Relaxed structures from a DFT study of interstitial O near the interface of orthorhombic Hf0.5Zr0.5O2(100) on amorphous Al2O3

They can include metastable forms and reference structures, such as a clean host or a free molecule. Learned potentials proposed many of the starting structures, and made any amorphous part.

A periodic cell (Al54Hf25O182Zr25, charge -2), relaxed in r2SCAN:
286
Lattice="11.3069 0 0 0.0483 11.343 0 0 0 24.4208" pbc="T T T"
O 7.104 3.962 0.043
O 6.189 1.589 0.085
O 1.382 3.405 0.148
O 8.616 6.11 0.146
O 3.607 8.174 0.099
O 7.521 8.678 0.097
O 4.477 10.767 0.065
O 4.684 4.472 0.209
O 10.072 10.071 0.371
O 8.945 2.165 0.465
O 11.124 6.447 0.495
O 1.806 10.989 0.498
Zr 6.404 11.099 0.956
Zr 1.909 1.649 1.139
Zr 4.137 6.382 1.054
Zr 8.85 4.245 1.158
Zr 11.096 8.314 1.235
Hf 1.068 5.062 1.414
Hf 9.857 0.615 1.55
Hf 5.529 3.035 1.463
Hf 7.552 7.208 1.503
Hf 3.25 9.735 1.45
O 3.784 1.826 1.76
O 8.158 10.94 1.948
O 10.648 4.015 2.038
O 1.543 8.601 2.059
O 5.944 6.14 2.198
O 9.437 7.911 2.395
O 5.098 10.187 2.415
O 0.404 1.13 2.481
O 2.787 5.63 2.514
O 7.304 3.393 2.56
O 6.053 1.2 2.71
O 3.859 7.987 2.7
O 1.617 3.387 2.765
O 8.375 5.661 2.782
O 10.572 10.266 2.845
O 0.365 6.41 3.078
O 7.104 8.522 3.104
O 2.643 10.937 3.094
O 9.371 1.745 3.203
O 4.87 3.93 3.206
Zr 8.807 9.657 3.724
Zr 4.366 0.603 3.77
Zr 11.134 2.891 3.785
Zr 2.111 7.431 3.791
Zr 6.596 5.104 3.867
Hf 7.536 1.794 4.124
Hf 3.064 4.069 4.11
Hf 9.876 6.386 4.082
Hf 5.328 8.613 4.067
Hf 0.802 10.903 4.091
O 3.163 2.004 4.591
O 10.006 4.35 4.634
O 5.378 6.562 4.626
O 7.701 11.061 4.646
O 0.957 8.87 4.657
O 4.695 10.326 5.019
O 0.159 1.294 5.11
O 2.395 5.818 5.122
O 9.24 8.115 5.071
O 6.93 3.513 5.188
O 3.538 8.099 5.345
O 5.802 1.262 5.419
O 1.309 3.564 5.393
O 8.102 5.842 5.363
O 10.395 10.391 5.434
O 8.881 2.03 5.791
O 4.267 4.221 5.838
O 11.11 6.566 5.812
O 6.569 8.717 5.841
O 2.088 11.119 5.802
Zr 1.966 1.825 6.415
Zr 8.769 4.063 6.417
Zr 4.207 6.322 6.38
Zr 10.959 8.635 6.428
Zr 6.541 10.766 6.543
Hf 10.036 0.664 6.729
Hf 0.958 5.156 6.746
Hf 3.181 9.684 6.673
Hf 5.491 2.854 6.772
Hf 7.677 7.296 6.792
O 6.053 5.92 7.06
O 3.757 1.758 7.309
O 10.64 3.926 7.259
O 1.522 8.523 7.291
O 8.429 10.998 7.296
O 4.78 10.466 7.548
O 2.736 5.687 7.731
O 0.495 1.124 7.758
O 7.272 3.382 7.777
O 9.396 8.005 7.76
O 8.607 5.527 7.932
O 4.002 7.98 7.979
O 10.658 10.188 8.038
O 6.149 1.14 8.106
O 1.633 3.429 8.072
O 6.857 9.541 8.336
O 0.351 6.334 8.444
O 9.429 1.839 8.496
O 4.899 3.905 8.519
O 2.614 10.764 8.518
O 7.08 7.259 8.788
Zr 4.353 0.536 9.036
Zr 6.626 5.19 8.997
Zr 2.172 7.403 9.009
Zr 11.136 2.886 9.079
Zr 8.751 9.784 9.079
Hf 9.851 6.428 9.346
Hf 0.798 10.822 9.314
Hf 7.609 1.909 9.418
Hf 3.124 4.01 9.398
Hf 5.518 8.38 9.443
O 5.104 6.297 9.84
O 3.171 1.953 9.934
O 0.96 8.806 9.934
O 10.165 4.412 10.037
O 7.853 11.315 10.114
O 0.195 1.198 10.337
O 2.36 5.73 10.272
O 7.012 3.612 10.39
O 9.318 8.16 10.413
O 4.783 10.302 10.501
O 8.138 5.853 10.609
O 5.726 1.355 10.736
O 3.541 8.046 10.678
O 10.329 10.454 10.663
O 1.327 3.459 10.752
O 6.903 8.934 10.982
O 8.954 2.104 11.194
O 11.091 6.647 11.197
O 2.129 10.913 11.219
O 4.279 4.181 11.291
Zr 1.895 1.558 11.553
Zr 11.075 8.773 11.644
Zr 8.656 4.162 11.692
Zr 4.068 6.237 11.672
Zr 6.533 10.889 11.677
Hf 0.777 5.079 11.833
Hf 7.936 7.419 11.961
Hf 3.416 9.542 12.085
Hf 10.017 0.624 12.152
Hf 5.344 2.727 12.217
O 5.918 6.905 12.273
O 10.484 4.158 12.702
O 8.461 10.713 12.741
O 3.44 1.95 12.799
O 2.295 5.92 12.765
O 1.521 8.545 12.804
O 0.386 1.645 12.958
O 7.089 3.411 12.998
O 11.125 10.371 13.14
O 6.117 0.914 13.225
O 8.343 5.732 13.15
O 9.698 8.104 13.154
O 5.224 9.765 13.194
O 3.819 7.679 13.455
O 7.409 8.267 13.838
O 9.423 2.013 13.947
Al 5.641 7.838 13.856
O 2.894 10.447 13.897
Al 10.976 2.988 13.967
O 1.385 3.841 13.998
O 4.413 3.828 14.149
Al 2.097 7.177 14.057
Al 8.693 9.526 14.078
Al 2.917 2.892 14.215
Al 1.222 9.93 14.181
Al 7.908 2.752 14.386
O 0.308 6.39 14.525
Al 6.422 0.331 14.844
Al 7.676 5.767 14.77
O 5.929 6.109 14.765
Al 10.173 7.365 14.759
Al 4.234 9.951 14.993
Al 4.478 5.206 15.193
O 1.582 8.446 15.301
O 7.797 10.556 15.282
Al 0.963 4.968 15.419
O 2.763 5.845 15.389
O 10.028 9.059 15.437
O 6.992 1.819 15.513
O 8.058 4.163 15.458
O 5.29 8.53 15.489
O 2.461 2.056 15.593
O 10.792 3.89 15.62
O 0.792 10.984 15.642
O 8.918 6.615 15.769
O 5.089 11.316 15.813
Al 1.692 0.886 16.513
O 3.255 9.937 16.52
Al 11.037 9.966 16.588
Al 9.357 4.007 16.669
O 4.464 4.901 16.949
Al 2.223 8.647 16.949
Al 6.13 8.155 16.992
Al 8.24 10.303 16.966
Al 7.325 1.984 17.204
O 1.178 5.218 17.242
O 9.075 2.339 17.278
O 6.652 6.463 17.422
O 7.864 8.637 17.355
Al 2.932 5.67 17.457
O 9.841 10.915 17.454
Al 4.356 10.995 17.489
O 0.496 1.412 17.738
Al 8.56 6.89 17.684
O 7.323 0.291 17.766
O 3.094 7.389 17.781
O 0.732 9.175 17.823
O 2.792 0.6 17.881
O 6.441 3.211 17.931
Al 5.951 4.858 17.907
O 5.347 9.415 17.93
O 8.97 5.082 18.011
Al 10.137 1.225 18.169
O 10.341 7.146 18.263
Al 0.226 5.846 18.604
O 5.07 0.303 18.998
Al 1.648 1.085 19.177
O 3.114 5.345 19.292
Al 0.05 8.336 19.309
Al 6.897 0.097 19.474
O 1.218 6.994 19.5
Al 4.995 9.216 19.613
O 1.667 2.841 19.744
O 5.865 4.948 19.673
O 7.982 6.821 19.718
O 10.181 2.087 19.757
O 10.847 4.721 19.773
Al 3.059 7.237 19.761
O 3.218 9.204 19.835
O 4.989 7.478 19.867
Al 9.036 5.133 19.959
O 0.527 11.191 19.976
O 8.737 0.148 20.072
O 9.831 8.905 20.13
Al 3.043 3.884 20.238
O 4.441 2.838 20.318
O 8.122 3.689 20.312
Al 6.31 6.467 20.342
Al 4.446 1.083 20.439
O 6.792 1.629 20.358
Al 0.067 3.182 20.404
O 6.406 10.009 20.355
O 2.763 0.549 20.515
Al 6.271 3.379 20.463
Al 8.584 1.956 20.636
Al 2.054 10.243 20.745
Al 10.241 10.597 20.66
O 0.825 8.94 20.969
Al 8.91 7.701 21.146
O 9.317 5.989 21.561
O 3.038 7.169 21.797
O 2.502 4.297 21.927
O 5 0.297 21.957
O 7.738 8.708 22.031
O 0.2 2.748 22.11
O 6.425 6.251 22.073
Al 6.319 10.298 22.108
O 6.227 3.514 22.277
O 8.73 2.056 22.396
O 0.463 6.351 22.427
Al 0.271 8.111 22.409
O 2.782 10.094 22.407
O 10.303 10.571 22.408
O 5.294 8.889 22.544
Al 2.123 5.903 22.642
Al 3.591 8.552 22.801
Al 1.778 2.979 22.907
O 9.864 7.989 22.883
Al 3.633 0.143 23.096
Al 6.589 7.777 23.11
Al 10.054 5.991 23.297
O 2.722 1.603 23.361
Al 7.293 2.486 23.407
Al 10.171 2.461 23.42
Al 6.04 4.974 23.404
Al 8.841 9.585 23.41
O 7.435 10.872 23.375
O 10.024 4.215 23.762
O 0.813 8.934 23.827
Al 0.245 10.679 23.825
O 11.129 1.099 24.23
O 5.9 6.682 24.316
O 2.41 5.833 24.367

A periodic cell (Al54Hf25O182Zr25, charge -2), relaxed in r2SCAN:
286
Lattice="11.3069 0 0 0.0483 11.343 0 0 0 24.4208" pbc="T T T"
O 7.104 3.991 0.046
O 6.178 1.626 0.084
O 1.38 3.429 0.147
O 8.623 6.129 0.144
O 3.62 8.196 0.111
O 7.54 8.689 0.087
O 4.481 10.785 0.084
O 4.683 4.503 0.215
O 10.082 10.089 0.373
O 8.941 2.183 0.454
O 11.125 6.474 0.497
O 1.812 11.006 0.508
Zr 6.403 11.143 0.964
Zr 1.902 1.676 1.142
Zr 8.86 4.273 1.15
Zr 4.143 6.41 1.067
Zr 11.106 8.334 1.254
Hf 1.071 5.094 1.42
Hf 9.866 0.624 1.547
Hf 5.53 3.076 1.472
Hf 7.549 7.231 1.503
Hf 3.251 9.751 1.472
O 3.781 1.856 1.773
O 8.159 10.963 1.938
O 10.645 4.061 2.049
O 1.566 8.602 2.059
O 5.932 6.17 2.23
O 9.436 7.94 2.401
O 0.41 1.142 2.483
O 7.31 3.44 2.542
O 2.796 5.656 2.523
O 5.09 10.24 2.466
O 6.062 1.247 2.683
O 3.889 8.011 2.733
O 1.6 3.41 2.754
O 8.38 5.696 2.781
O 10.551 10.291 2.86
O 0.383 6.431 3.08
O 7.08 8.557 3.063
O 2.649 10.939 3.107
O 9.39 1.798 3.173
O 4.876 3.953 3.247
Zr 4.359 0.652 3.74
Zr 8.772 9.675 3.737
Zr 11.123 2.916 3.793
Zr 2.155 7.437 3.826
Zr 6.628 5.156 3.883
Hf 7.568 1.878 4.072
Hf 3.039 4.08 4.106
Hf 9.899 6.391 4.084
Hf 5.334 8.668 4.127
Hf 0.807 10.916 4.096
O 3.079 1.975 4.537
O 9.956 4.365 4.638
O 0.965 8.874 4.623
O 7.747 11.2 4.594
O 5.467 6.609 4.739
O 0.152 1.295 5.108
O 2.423 5.842 5.147
O 9.274 8.128 5.065
O 4.703 10.412 5.112
O 6.976 3.539 5.158
O 5.798 1.353 5.356
O 1.246 3.576 5.382
O 8.089 5.925 5.385
O 3.605 8.13 5.398
O 10.377 10.403 5.42
O 6.795 8.985 5.667
O 8.886 2.071 5.804
O 11.145 6.559 5.802
O 2.067 11.075 5.835
O 4.047 4.071 5.879
Zr 1.98 1.81 6.386
Zr 8.697 4.146 6.428
Zr 11.024 8.658 6.384
Zr 6.527 10.966 6.393
Zr 4.346 6.234 6.494
Hf 10.011 0.666 6.707
Hf 0.994 5.152 6.744
Hf 7.783 7.544 6.747
Hf 5.496 2.942 6.798
Hf 3.24 9.671 6.75
O 5.951 4.989 6.969
O 3.782 1.633 7.268
O 10.548 4.007 7.303
O 1.501 8.559 7.279
O 8.367 10.905 7.276
O 5.91 7.234 7.488
O 0.494 1.144 7.731
O 5.064 10.165 7.747
O 2.783 5.631 7.777
O 9.58 7.972 7.769
O 7.434 3.27 7.871
O 6.164 1.122 8.029
O 8.364 5.755 7.978
O 10.717 10.239 8.003
O 1.604 3.4 8.054
O 3.722 8.042 8.104
O 9.463 1.684 8.54
O 0.36 6.257 8.459
O 7.332 8.77 8.483
O 2.692 10.794 8.504
O 4.882 3.655 8.704
Zr 4.396 0.57 9.028
Zr 6.553 5.075 8.95
Zr 11.1 2.868 9.054
Zr 2.076 7.375 9.067
Zr 8.944 9.817 9.071
Hf 5.457 8.439 9.204
Hf 9.853 6.423 9.344
Hf 0.858 10.856 9.299
Hf 7.619 1.861 9.433
Hf 3.063 3.966 9.421
O 5.287 6.409 9.822
O 3.129 1.898 9.944
O 0.914 8.836 9.918
O 10.048 4.387 9.989
O 7.753 11.191 10.012
O 0.206 1.205 10.33
O 2.387 5.705 10.299
O 6.985 3.601 10.402
O 9.311 8.158 10.427
O 8.059 5.917 10.541
O 4.723 10.329 10.499
O 5.741 1.342 10.694
O 3.498 8.019 10.718
O 10.341 10.474 10.653
O 1.303 3.462 10.752
O 6.724 8.842 10.988
O 8.907 2.061 11.186
O 11.119 6.628 11.174
O 2.087 10.89 11.222
O 4.292 4.205 11.29
Zr 1.886 1.532 11.571
Zr 8.625 4.204 11.652
Zr 4.093 6.26 11.669
Zr 11.063 8.779 11.658
Zr 6.496 10.824 11.652
Hf 0.811 5.076 11.878
Hf 7.873 7.443 11.942
Hf 3.418 9.532 12.078
Hf 10.003 0.631 12.173
Hf 5.364 2.73 12.179
O 5.908 6.819 12.354
O 10.463 4.14 12.664
O 8.45 10.67 12.693
O 3.448 1.968 12.78
O 2.334 5.931 12.781
O 1.499 8.538 12.812
O 0.378 1.638 12.966
O 7.093 3.415 12.982
O 8.334 5.734 13.111
O 9.685 8.095 13.146
O 11.105 10.369 13.145
O 6.126 0.909 13.182
O 5.214 9.782 13.208
O 3.817 7.706 13.475
O 7.394 8.266 13.836
O 9.42 1.99 13.933
Al 10.963 2.993 13.95
O 1.375 3.866 13.944
Al 5.633 7.814 13.891
O 2.879 10.452 13.888
Al 2.103 7.185 14.065
Al 8.687 9.517 14.066
Al 2.917 2.912 14.192
O 4.42 3.828 14.156
Al 1.212 9.93 14.182
Al 7.909 2.748 14.364
O 0.31 6.384 14.505
Al 7.684 5.761 14.745
Al 6.41 0.332 14.809
O 5.938 6.104 14.816
Al 10.176 7.366 14.75
Al 4.228 9.955 14.982
Al 4.48 5.197 15.209
O 1.574 8.447 15.308
O 7.797 10.566 15.256
O 8.082 4.158 15.429
Al 0.968 4.967 15.412
O 2.759 5.838 15.395
O 10.029 9.059 15.428
O 6.986 1.818 15.487
O 5.286 8.537 15.501
O 2.4 2.101 15.568
O 10.8 3.883 15.602
O 0.785 10.991 15.637
O 8.917 6.614 15.751
O 5.082 11.327 15.795
Al 1.673 0.909 16.5
O 3.254 9.946 16.515
Al 11.031 9.972 16.585
Al 9.363 4.007 16.659
Al 8.23 10.314 16.948
O 4.453 4.906 16.965
Al 6.126 8.163 17.002
Al 2.221 8.661 16.954
Al 7.321 1.992 17.178
O 1.166 5.229 17.239
O 9.073 2.34 17.267
O 7.862 8.647 17.34
O 6.651 6.476 17.444
O 9.831 10.92 17.442
Al 2.923 5.679 17.464
Al 4.354 11.012 17.478
O 7.314 0.301 17.75
O 0.483 1.418 17.736
Al 8.559 6.897 17.675
O 3.09 7.399 17.782
O 0.73 9.193 17.824
O 2.79 0.629 17.856
O 6.449 3.231 17.898
Al 5.947 4.87 17.912
O 5.347 9.433 17.933
O 8.983 5.091 17.999
Al 10.124 1.226 18.177
O 10.335 7.166 18.256
Al 0.216 5.863 18.601
O 5.064 0.329 18.988
Al 1.647 1.099 19.166
O 3.107 5.362 19.299
Al 0.046 8.354 19.308
Al 6.891 0.116 19.461
O 1.211 7.01 19.497
Al 4.992 9.231 19.615
O 1.667 2.856 19.738
O 5.861 4.956 19.678
O 7.984 6.83 19.72
O 10.179 2.111 19.753
O 10.846 4.741 19.778
Al 3.054 7.253 19.764
O 3.215 9.217 19.836
O 4.988 7.492 19.869
O 8.743 0.171 20.047
Al 9.035 5.15 19.961
O 0.525 11.208 19.972
O 9.829 8.924 20.127
Al 3.042 3.898 20.242
O 4.439 2.853 20.327
O 8.117 3.709 20.309
Al 6.309 6.479 20.343
Al 4.444 1.096 20.439
O 6.791 1.645 20.354
Al 0.068 3.199 20.401
O 6.399 10.035 20.355
O 2.762 0.561 20.5
Al 6.268 3.394 20.481
Al 8.583 1.977 20.63
Al 2.053 10.259 20.746
Al 10.24 10.614 20.659
O 0.825 8.957 20.971
Al 8.911 7.719 21.148
O 9.315 6.005 21.564
O 3.037 7.19 21.803
O 2.503 4.314 21.93
O 4.995 0.314 21.962
O 7.735 8.73 22.024
O 0.203 2.761 22.107
O 6.416 6.272 22.078
Al 6.32 10.317 22.11
O 6.231 3.533 22.286
O 8.732 2.075 22.389
O 0.465 6.367 22.431
Al 0.275 8.127 22.412
O 2.784 10.115 22.411
O 10.302 10.594 22.408
Al 2.125 5.92 22.649
O 5.294 8.908 22.551
Al 3.591 8.572 22.81
Al 1.777 2.996 22.909
O 9.865 8.011 22.872
Al 3.636 0.16 23.111
Al 6.593 7.798 23.113
Al 10.056 6.011 23.296
O 2.722 1.62 23.366
Al 7.305 2.508 23.419
Al 10.172 2.477 23.415
Al 6.042 4.996 23.408
Al 8.843 9.604 23.412
O 7.433 10.894 23.381
O 10.03 4.233 23.759
O 0.818 8.95 23.829
Al 0.252 10.694 23.826
O 11.134 1.117 24.231
O 5.916 6.704 24.332
O 2.414 5.859 24.373

A periodic cell (Al54Hf25O182Zr25, charge -1, net moment 1 μB), relaxed in r2SCAN:
286
Lattice="11.3069 0 0 0.0483 11.343 0 0 0 24.4208" pbc="T T T"
O 7.111 3.956 0.03
O 6.199 1.585 0.082
O 1.384 3.405 0.149
O 8.618 6.116 0.144
O 3.613 8.175 0.1
O 7.514 8.693 0.109
O 4.485 10.77 0.07
O 4.692 4.473 0.213
O 10.077 10.076 0.371
O 8.977 2.168 0.484
O 11.129 6.449 0.502
O 1.815 10.985 0.504
Zr 6.42 11.087 0.942
Zr 4.142 6.381 1.049
Zr 1.915 1.647 1.131
Zr 8.86 4.243 1.144
Zr 11.105 8.32 1.228
Hf 1.075 5.063 1.409
Hf 3.258 9.732 1.448
Hf 9.87 0.614 1.543
Hf 5.535 3.029 1.454
Hf 7.556 7.209 1.5
O 3.79 1.82 1.768
O 10.653 4.027 2.048
O 8.169 10.939 1.957
O 1.554 8.594 2.057
O 5.944 6.149 2.205
O 9.447 7.909 2.399
O 5.107 10.185 2.423
O 0.414 1.127 2.481
O 2.797 5.63 2.515
O 7.31 3.389 2.551
O 6.06 1.2 2.709
O 3.872 7.988 2.71
O 1.628 3.385 2.766
O 8.379 5.657 2.777
O 10.587 10.258 2.844
O 0.381 6.404 3.084
O 7.115 8.52 3.119
O 2.652 10.931 3.101
O 9.386 1.742 3.21
O 4.877 3.93 3.204
Zr 8.818 9.656 3.713
Zr 4.368 0.606 3.753
Zr 11.145 2.887 3.776
Zr 2.124 7.428 3.785
Zr 6.598 5.099 3.852
Hf 7.548 1.799 4.102
Hf 3.072 4.069 4.105
Hf 9.891 6.369 4.062
Hf 5.335 8.623 4.07
Hf 0.812 10.9 4.086
O 3.178 2.006 4.6
O 10.023 4.341 4.64
O 7.707 11.066 4.638
O 5.422 6.581 4.652
O 0.964 8.865 4.653
O 4.704 10.338 5.038
O 0.167 1.286 5.114
O 2.41 5.817 5.122
O 9.226 8.092 5.075
O 6.935 3.507 5.181
O 8.116 5.809 5.344
O 5.815 1.261 5.422
O 1.318 3.558 5.398
O 3.555 8.101 5.356
O 10.391 10.38 5.428
O 8.882 2.027 5.798
O 4.292 4.234 5.836
O 11.117 6.565 5.81
O 2.098 11.112 5.81
O 6.589 8.758 5.873
Zr 1.974 1.817 6.413
Zr 8.773 4.056 6.413
Zr 4.222 6.325 6.386
Zr 10.986 8.63 6.413
Zr 6.546 10.812 6.501
Hf 10.041 0.658 6.719
Hf 0.968 5.151 6.736
Hf 7.738 7.306 6.698
Hf 3.209 9.688 6.682
Hf 5.504 2.865 6.763
O 6.078 5.95 7.084
O 3.776 1.761 7.314
O 10.627 3.949 7.274
O 1.535 8.535 7.288
O 8.427 10.96 7.292
O 4.838 10.413 7.598
O 2.739 5.681 7.725
O 0.497 1.133 7.756
O 7.283 3.387 7.773
O 9.424 8.021 7.755
O 8.564 5.584 7.941
O 3.976 7.97 7.996
O 10.696 10.205 8.031
O 6.168 1.134 8.092
O 1.63 3.426 8.072
O 0.357 6.332 8.442
O 9.433 1.815 8.493
O 4.913 3.93 8.522
O 6.892 9.538 8.457
O 2.643 10.784 8.509
O 7.052 7.509 8.668
Zr 4.37 0.559 9.036
Zr 6.639 5.199 8.985
Zr 2.151 7.395 9.01
Zr 11.132 2.887 9.077
Zr 8.884 9.808 9.099
Hf 9.865 6.435 9.348
Hf 0.838 10.837 9.322
Hf 7.62 1.899 9.422
Hf 3.124 4.007 9.392
Hf 5.417 8.43 9.488
O 3.174 1.957 9.942
O 5.195 6.356 9.862
O 0.953 8.813 9.931
O 10.129 4.418 10.02
O 7.847 11.284 10.1
O 0.199 1.205 10.334
O 2.391 5.729 10.265
O 7.025 3.626 10.355
O 9.308 8.169 10.417
O 4.761 10.319 10.51
O 8.095 5.899 10.565
O 5.738 1.362 10.73
O 3.539 8.049 10.69
O 10.332 10.462 10.65
O 1.317 3.471 10.752
O 6.822 8.906 11.048
O 8.942 2.101 11.186
O 11.095 6.644 11.193
O 2.12 10.918 11.217
O 4.297 4.187 11.278
Zr 1.887 1.564 11.559
Zr 8.636 4.184 11.668
Zr 4.077 6.234 11.686
Zr 11.075 8.776 11.656
Zr 6.531 10.879 11.689
Hf 0.776 5.074 11.861
Hf 7.912 7.431 11.974
Hf 3.405 9.547 12.114
Hf 10.005 0.638 12.175
Hf 5.331 2.721 12.23
O 5.906 6.867 12.319
O 10.46 4.151 12.688
O 8.458 10.703 12.739
O 3.43 1.952 12.806
O 2.304 5.934 12.759
O 1.515 8.549 12.806
O 0.38 1.648 12.96
O 7.087 3.404 12.979
O 8.324 5.729 13.129
O 11.124 10.377 13.13
O 6.112 0.913 13.225
O 9.69 8.104 13.152
O 5.208 9.78 13.209
O 3.812 7.692 13.462
O 9.417 1.997 13.934
Al 5.631 7.828 13.882
O 7.4 8.264 13.852
O 2.879 10.457 13.907
Al 10.964 2.993 13.963
O 1.37 3.866 13.954
O 4.406 3.832 14.141
Al 2.095 7.178 14.066
Al 8.682 9.524 14.092
Al 2.9 2.911 14.21
Al 1.208 9.938 14.196
Al 7.905 2.751 14.375
O 0.307 6.389 14.51
Al 7.677 5.768 14.765
O 5.928 6.105 14.789
Al 10.178 7.372 14.763
Al 6.409 0.337 14.852
Al 4.225 9.957 15.006
Al 4.475 5.201 15.203
O 1.573 8.448 15.304
O 7.786 10.562 15.283
O 8.071 4.162 15.44
Al 0.961 4.968 15.416
O 2.757 5.839 15.381
O 10.03 9.069 15.43
O 6.984 1.829 15.508
O 5.278 8.534 15.498
O 2.4 2.108 15.592
O 10.794 3.884 15.609
O 0.78 10.996 15.645
O 8.919 6.617 15.76
O 5.072 11.329 15.816
Al 1.672 0.91 16.516
O 3.245 9.943 16.527
Al 11.027 9.977 16.596
Al 9.359 4.005 16.667
O 4.452 4.898 16.954
Al 6.122 8.156 17.001
Al 2.215 8.652 16.956
Al 8.224 10.309 16.973
Al 7.319 1.993 17.201
O 1.168 5.226 17.237
O 9.07 2.34 17.277
O 7.859 8.639 17.35
O 6.648 6.466 17.427
Al 2.924 5.67 17.466
O 9.826 10.918 17.457
Al 4.344 11.004 17.496
O 0.479 1.413 17.747
Al 8.556 6.893 17.684
O 7.308 0.3 17.764
O 3.09 7.39 17.777
O 0.725 9.184 17.825
O 2.786 0.624 17.872
O 6.438 3.219 17.933
Al 5.942 4.865 17.91
O 5.345 9.425 17.93
O 8.971 5.085 18.005
Al 10.121 1.225 18.185
O 10.334 7.155 18.259
Al 0.217 5.854 18.602
O 5.06 0.302 19.006
Al 1.641 1.093 19.178
O 3.107 5.352 19.296
Al 0.043 8.342 19.309
Al 6.89 0.104 19.474
O 1.212 7.001 19.496
Al 4.991 9.227 19.613
O 1.662 2.849 19.744
O 5.854 4.955 19.674
O 7.978 6.823 19.718
O 10.175 2.1 19.765
O 10.842 4.731 19.775
Al 3.054 7.245 19.761
O 3.213 9.211 19.834
O 4.985 7.488 19.866
Al 9.031 5.138 19.959
O 0.522 11.196 19.977
O 8.739 0.159 20.06
O 9.826 8.91 20.132
Al 3.04 3.888 20.237
O 4.436 2.841 20.311
O 8.113 3.697 20.313
Al 6.304 6.473 20.341
Al 4.437 1.087 20.443
O 6.789 1.633 20.363
Al 0.064 3.193 20.406
O 6.41 10.012 20.356
O 2.756 0.555 20.516
Al 6.262 3.383 20.451
Al 8.58 1.966 20.638
Al 2.049 10.248 20.745
Al 10.237 10.602 20.66
O 0.822 8.944 20.97
Al 8.906 7.704 21.145
O 9.313 5.994 21.563
O 3.035 7.173 21.797
O 2.503 4.297 21.928
O 4.999 0.301 21.959
O 7.739 8.711 22.038
O 0.199 2.751 22.112
O 6.42 6.259 22.074
Al 6.319 10.301 22.106
O 6.209 3.521 22.267
O 8.723 2.062 22.402
O 0.463 6.352 22.43
Al 0.272 8.111 22.406
O 2.78 10.098 22.409
O 10.297 10.573 22.409
O 5.293 8.894 22.547
Al 2.123 5.903 22.639
Al 3.589 8.555 22.798
Al 1.778 2.979 22.904
O 9.866 7.991 22.89
Al 3.635 0.143 23.099
Al 6.587 7.783 23.112
Al 10.055 5.996 23.292
O 2.725 1.604 23.369
Al 7.266 2.49 23.376
Al 10.172 2.462 23.42
Al 6.044 4.979 23.399
Al 8.846 9.588 23.405
O 7.437 10.876 23.374
O 10.03 4.219 23.763
O 0.818 8.935 23.825
Al 0.251 10.68 23.817
O 11.143 1.096 24.224
O 5.91 6.683 24.322
O 2.416 5.834 24.365
